| Formula | Case | Method | Remark | SAM thickness (uncoated surface's top atom to molecules' top atom, H atoms excluded) [Å] |
|---|---|---|---|---|
| bare (111)-oriented gold surface | ordered monolayer of the phosphonic acid C11H25O3P (R-PO(OH)2 → RPO3H* + ½ H2, R = undecyl), 4.58 molecules/nm², 1 per cell | rev-vdW-DF2 | this kind of calculation missed its lab check; without the herringbone reconstruction | 14.6 |
| clean GaN(101̄0) surface | ordered monolayer of the phosphonic acid C6H7O3P (R-PO(OH)2 → RPO3H* + H*, R = phenyl, H* on a surface anion), 4.06 molecules/nm², 2 per cell | rev-vdW-DF2 | this kind of calculation missed its lab check; protons moved, so the layer isn't quite the equation's product | 6.9 |
| bare (111)-oriented palladium surface | ordered monolayer of the carboxylic acid C11H5F17O2 (R-COOH → RCOO* + ½ H2, R = 1H,1H,2H,2H-perfluorodecyl), 3.81 molecules/nm², 1 per cell | rev-vdW-DF2 | this kind of calculation missed its lab check; r2SCAN+rVV10's magnetism here may be an artefact | 15.3 |
| clean wurtzite ZnO(101̄0) | ordered monolayer of the thiol C11H22S (R-SH → RS* + H*, R = undec-10-enyl, H* on a surface anion), 3.98 molecules/nm², 2 per cell | rev-vdW-DF2 | this kind of calculation missed its lab check | 11.8 |
| bare (111)-oriented iridium surface | ordered monolayer of the alkyne C12H5F17 (R-C≡CH → RCC* + ½ H2, R = 1H,1H,2H,2H-perfluorodecyl), 2.62 molecules/nm², 1 per cell | rev-vdW-DF2 | this kind of calculation missed its lab check | 11.4 |
| Si(111), with one OH on each top Si atom | ordered monolayer of the silanetriol C10H7F17O3Si (O-H* + R-Si(OH)3 → O-Si(OH)2R* + H2O, R = 1H,1H,2H,2H-perfluorodecyl), 2.61 molecules/nm², 1 per cell | rev-vdW-DF2 | this kind of calculation missed its lab check; the silanes aren't cross-linked | 11.4 |
| bare tetragonal SrTiO3(001), SrO-ended | ordered monolayer of the amine C10H6F17N (R-NH2 → RNH2*, R = 1H,1H,2H,2H-perfluorodecyl), 1.65 molecules/nm², 1 per cell | rev-vdW-DF2 | this kind of calculation missed its lab check | 8.5 |
| uncovered (110) surface of GeO₂ with the rutile structure | ordered monolayer of the amine C12H27N (R-NH2 → RNH2*, R = dodecyl), 3.74 molecules/nm², 2 per cell | rev-vdW-DF2 | this kind of calculation missed its lab check; sensitive to the slab's thickness | 11.5 |
| bare hexagonal La2O3(0001) | ordered monolayer of the phosphonic acid C18H39O3P (R-PO(OH)2 → RPO3H* + H*, R = octadecyl, H* on a surface anion), 2.99 molecules per nm², 2 per cell | rev-vdW-DF2 | this kind of calculation missed its lab check; protons moved, so the layer isn't quite the equation's product; includes a rearrangement of the surface | 14.8 |
| hydroxylated α-Al₂O₃(0001) slab with 15.3 bridging OH per nm² of surface | ordered monolayer of the aminosilane C10H12F5NSi (O-H* + R-SiMe2(NMe2) → O-SiMe2R* + HNMe2, R = pentafluorophenyl), 3.41 molecules/nm², 2 per cell | rev-vdW-DF2 | this kind of calculation missed its lab check; includes a rearrangement of the surface | 7.8 |
| bare (110)-oriented copper surface | ordered monolayer of the carboxylic acid C11H5F17O2 (R-COOH → RCOO* + ½ H2, R = 1H,1H,2H,2H-perfluorodecyl), 2.79 molecules/nm², 1 per cell | rev-vdW-DF2 | this kind of calculation missed its lab check | 11.8 |
| bare (001)-oriented monoclinic HfO₂ surface | ordered monolayer of the carboxylic acid C7HF5O2 (R-COOH → RCOO* + H*, R = pentafluorophenyl, H* on a surface anion), 1.9 molecules/nm², 1 per cell | rev-vdW-DF2 | this kind of calculation missed its lab check; the reference surface relaxed to a lower form | 5.0 |
| bare monoclinic ZrO2(001) | ordered monolayer of the thiol C8H18S (R-SH → RS* + H*, R = octyl, H* on a surface anion), 2.48 molecules per nm², 2 per cell | rev-vdW-DF2 | this kind of calculation missed its lab check; includes a rearrangement of the surface | 5.7 |
| clean NiAl(110) surface | ordered monolayer of the thiol C11H24S (R-SH → RS* + ½ H2, R = undecyl), 3.46 molecules/nm², 2 per cell | rev-vdW-DF2 | this kind of calculation missed its lab check | 10.6 |
| bare (110)-oriented tantalum surface | ordered monolayer of the alcohol C12H26O (R-OH → RO* + ½ H2, R = dodecyl), 3.72 molecules/nm², 2 per cell | rev-vdW-DF2 | this kind of calculation missed its lab check | 11.5 |
| bare Ni(111) | ordered monolayer of the phosphonic acid C11H25O3P (R-PO(OH)2 → RPO3H* + ½ H2, R = undecyl), 4.81 molecules per nm², 1 per cell | rev-vdW-DF2 | this kind of calculation missed its lab check | 16.2 |